Computed values

Formula; Space group; Case; Functional; Remark; Result; measured
Rb2CaZn2Se4; C2/m; -; r²SCAN; -; average electron effective mass 0.24 m_e; -
InGaSb2; I-42d; Al substituting for In, 1 in 8; r²SCAN+rVV10; -; "calculated width of the largest electronic gap close to E_F 0.396 eV; calculated energy of the lowest unoccupied state relative to the highest occupied state 0.396 eV"; undoped Ga0.5In0.5Sb (alloy, F-43m): band gap = 0.43 eV
CoNi2Zn; I4/mmm; (100) surface, 5.3 Å film; r²SCAN+rVV10; -; WF 4.78 eV; -
(010) FH₂ORb surface; Pnma; 6.2 Å thick; PBEsol; -; calculated minimum vertical band gap 5.114 eV; -
ordered Ga₁.₅Al₁.₅N₂P; P3m1; -; SG4; -; near-Fermi-level density of states (DOS, window half-width ≈ 0.4 eV) 0.068 states/eV per atom; -
Mg2CuAl; P63/mmc; (0001) surface, 12.6 Å film; HSEsol; -; near-Fermi-level density of states (DOS, window half-width ≈ 0.2 eV) 0.294 states/eV per atom; -
(100) epsilon-Ag₃Sn surface; Pmmn; 9.6 Å thick; PBEsol; -; near-Fermi-level density of states (DOS, window half-width ≈ 0.2 eV) 0.271 states/eV per atom; -
ordered CsNaSe₀.₅Te₀.₅; P4mm; -; HSE06; -; calculated bandgap energy 2.95 eV; -
ordered K₀.₅Na₀.₅RuO₃; C2/c; Cs replacing K, on 1 of 4 sublattice sites; r²SCAN; not the ground state; largest local magnetic moment (spin contribution) 0.485 μ_B; -
Fe₂MnNi₄Pt₄; Immm; -; r²SCAN; -; "near-Fermi-level density of states (DOS, window half-width ≈ 0.4 eV) 0.743 states/eV per atom; spin polarization around the Fermi energy -50.46 %; largest local magnetic moment (spin contribution) 3.940 μ_B; formation energy referenced to the Immm phases of Fe₃Pt₄Ni₄ and Mn₃Pt₄Ni₄ -4.435 meV atom⁻¹"; -
AuPd₂Zr; I4/mmm; Ag replacing Pd, on 1 of 16 sublattice sites; r²SCAN; -; near-Fermi-level density of states (DOS, window half-width ≈ 0.4 eV) 0.342 states/eV per atom; -
(110) N₄V₃W₃ surface; P4mm; 6.1 Å thick; r²SCAN; -; near-Fermi-level density of states (DOS, window half-width ≈ 0.2 eV) 0.592 states/eV per atom; -
Mg2AgO6I; R3; neutral I-on-Mg antisite (site 1 of 2), 40-atom cell, from the pure elements; HSE06; doubtful: it includes the strain energy of another functional's geometry; formation enthalpy 8.82 eV; -
Al₃Ru₂; I4/mmm; Au replacing Ru, on 1 of 18 sublattice sites; HSE06; -; near-Fermi-level density of states (DOS, window half-width ≈ 0.4 eV) 0.180 states/eV per atom; -
B₂O₆RaSn; R3̄; S replacing O, on 1 of 18 sublattice sites; rMS-RPBEl; doubtful: it includes the strain energy of another functional's geometry; substitutional energy 3.17 eV; -
Si₂Te₃; -; neutral Si on the Te site in a sheet, 30-atom supercell; PBEsol; -; WF 4.54 eV; -